Simulation summary

Calculations on trigonal Mg<sub>3</sub>HfCu<sub>8</sub> intermetallic (P3m1) with r²SCAN yield a shortest Cu–Cu bond length of 2.43 Å, a shortest Mg–Cu distance of 2.82 Å and a shortest Hf–Cu distance of 2.87 Å.
Calculations on monoclinic TbN<sub>3</sub>O<sub>9</sub> (P2<sub>1</sub>/c) with r2SCAN+rVV10 (remark: 4f levels left out) yield a theoretical minimum direct band gap of 3.89 eV.